cubic Y2O3 [Ia-3], yttrium-site tin (SnY), charge -2, spin 1/2, on the Y site with 6 O at a mean 2.28 Å, about C3 symmetry by r²SCAN on HSE06 geometries (remark: this charge is never the stable one) => net spin on all the O atoms 0.38 electrons, net spin on all the Sn atoms 0.42 electrons, net spin on all the Y atoms 0.20 electrons
monoclinic ZrO2 [P2_1/c], strontium-vacancy pair (SrZr–VO), charge -1, spin 1/2, on the O site with 3 Zr at a mean 2.09 Å, about C1 symmetry by DD-PBE0 on HSE06 geometries => net spin on all the O atoms 0.29 electrons, net spin on all the Sr atoms 0.15 electrons, net spin on all the Zr atoms 0.56 electrons
rutile TiO2 [P4_2/mnm], titanium-site platinum (PtTi), charge -1, spin 1/2, about D2h symmetry by hybrid DFT (HSE06) => net spin on all the O atoms 0.11 electrons, net spin on all the Pt atoms 0.46 electrons, net spin on all the Ti atoms 0.43 electrons